crystal; symmetry; method; volume [Å³ per atom]
SnTi2Se6; No. 148; rev-vdW-DF2; 23.8